formula & symmetry & system & functional & remark & result \\
\hline
BaYbPCl & R3m & - & MACE-MPA-0+D3(BJ) (machine-learned potential) & without LO-TO splitting & top zone-centre optical mode 234 cm^-1 \\
GeSi2O6 & C222 & +1% uniaxial strain along [100] & r2SCAN meta-GGA & - & calculated direct band gap 5.492 eV \\